Simulation summary

Calculations on a nitrogen-on-oxygen substitution (N_O) (3-fold site) in Cs2PbO3 in Cmcm (16.7% N) with PBEsol yield a cell spin magnetic moment of 1 μB. Calculations on an antimony-on-silicon substitution (Sb_Si) in beta-Si3N4 (1 in 12) with LDA (remark: doubtful) yield a cell spin magnetic moment of 0.500 μB and a maximum site-projected spin moment of 0.131 μB. With PBEsol, we obtain for a nitrogen-on-oxygen substitution (N_O) (site 1 of 3) in Pb2ZrTiO6 in I4mm (8.33% N) a cell spin magnetic moment of 0.998 μB and a maximum site-projected spin moment of 0.427 μB. Calculations on an arsenic-on-selenium substitution (As_Se) in antifluorite Li2Se in Fm-3m (1 in 16) with LDA yield a cell spin magnetic moment of 1 μB and a maximum site-projected spin moment of 0.267 μB. With PBE, we obtain for a neutral vacant indium site (Va_In) in InAlN2 in Pmn21 (32-atom cell) (remark: doubtful: the moment doesn't fit the electron count, so bands are partly filled on this k-mesh) a cell spin magnetic moment of 2.25 μB and a maximum site-projected spin moment of 0.465 μB. With WC, we obtain for an antimony-on-cobalt substitution (Sb_Co) in Cu2CoSnS4 in I-42m (1 in 4) (remark: doubtful: the moment doesn't fit the electron count, so bands are partly filled on this k-mesh) a cell spin magnetic moment of 2.737 μB and a maximum site-projected spin moment of 2.064 μB. Calculations on S substituting for Te in MnTe in Cmcm (1 in 16) with HSE06 yield a cell spin magnetic moment of 0.000 μB and a maximum site-projected spin moment of 4.331 μB. Calculations on a neutral In vacancy in LiInSe2 in Pna21 (32-atom cell) with PBEsol yield a cell spin magnetic moment of 0.999 μB and a maximum site-projected spin moment of 0.250 μB. With PBE, we obtain for a neutral vacant barium site (Va_Ba) in BaTiO3 in Pm (30-atom cell) (remark: doubtful: the moment doesn't fit the electron count, so bands are partly filled on this k-mesh) a cell spin magnetic moment of 1.453 μB and a maximum site-projected spin moment of 0.167 μB. With PBEsol, we obtain for Zn substituting for Na in NaNbO3 in R3c (25% Zn) (remark: doubtful) a cell spin magnetic moment of 0.101 μB and a maximum site-projected spin moment of 0.027 μB. Calculations on a neutral oxygen interstitial (O_i) in MoWO6 in P4mm (32-atom cell) with PBEsol yield a cell spin magnetic moment of 2 μB and a maximum site-projected spin moment of 1.052 μB. Calculations on an indium-on-titanium substitution (In_Ti) in BaSrTiSnO6 in I-4 (1 in 4) with PW91 (remark: doubtful) yield a cell spin magnetic moment of 0.491 μB and a maximum site-projected spin moment of 0.034 μB.